Calculated properties

Task: estimate the DFT (r2SCAN) result for dicalcium phosphate in No. 1.
Answer: formation energy from the elements -2.59 eV per atom
Experiment gives CaHPO4 (P-1) a formation enthalpy of -435.2 kcal/mol (298 K).

Q: What does DFT (r2SCAN) give for Cu$_2$MgCr$_4$S$_8$ in No. 166 (at 300 K)?
A: The 50% thermal conductivity accumulation frequency is 52 cm⁻¹ and the 90% thermal conductivity accumulation frequency is 179 cm⁻¹.

Q: What does DFT (r2SCAN) give for AuCu3-type YPd$_3$?
A: The phonon cutoff energy is 24 meV.

Q: What does DFT (r2SCAN) give for Ti4CN3 in Pm-3m?
A: The pressure coefficient of the highest-frequency mode is 3.0 cm-1/GPa, the Grueneisen coefficient of the highest-lying vibrational mode is 1.41, the minimum of −∂ln ω$_i$/∂ln V over modes with ω$_i$ ≥ 50 cm-1 is 1.28 and the bulk modulus is 289 GPa.

Q: What does r²SCAN+rVV10 give for ZrGeTeSe$_3$ in No. 36 (at 600 K)?
A: The percentage ratio of third-order to harmonic forces under classical thermal sampling is 24, the percentage contribution of four-phonon processes to the scattering of heat-carrying phonons is 8 and the coherences' conductivity κ$_C$ as a percentage of total lattice thermal conductivity is 4.

Q: What does DFT (r2SCAN) give for Ag2MgGeS4 in I-4?
A: The highest longitudinal piezoelectric constant e is 0.36 C/m2, the piezoelectric coefficient d$_{33}$ maximized over crystal orientation is 8.9 pC/N, the largest shear component of the piezoelectric strain tensor is 19.1 pC/N, the hydrostatic piezoelectric strain coefficient (magnitude) is 0.0 pC/N, the longitudinal g$_{max}$ is 115 mV m/N and the max. thickness-mode k² is 2.0 %.

Q: What does r²SCAN + spin-orbit coupling give for HoB4 in P4/mbm (remark: The undoped crystal's own electrons and holes change the coefficient by 10 μV/K or more up to 10²¹ per cm³ at 300 K, up to 10²¹ at 600 K and up to 10²¹ at 900 K, and the second set's often at heavier doping and lower temperature too. Those values hang on the overlap, and on giving electrons and holes the same relaxation time. r2SCAN can close a real gap)?
A: The ratio of a-axis electrical conductivity to relaxation time at 300 K without doping is 170 ×10¹⁸ per Ω m s, the ratio of a-axis electrical conductivity to relaxation time at 600 K without doping is 170 ×10¹⁸ per Ω m s, the ratio of a-axis electrical conductivity to relaxation time at 900 K without doping is 170 ×10¹⁸ per Ω m s, the undoped electrical conductivity over relaxation time along the c axis at 300 K is 370 ×10¹⁸ per Ω m s, the undoped electrical conductivity over relaxation time along the c axis at 600 K is 370 ×10¹⁸ per Ω m s and the undoped electrical conductivity over relaxation time along the c axis at 900 K is 390 ×10¹⁸ per Ω m s.

Task: estimate the DFT (r2SCAN) result for cadmium pyroborate in No. 2.
Answer: convex hull distance ΔE$_{hull}$ 0.0 meV/atom, atomization energy per atom 5.25 eV per atom and D$_{calc}$ 5.14 g/cm^3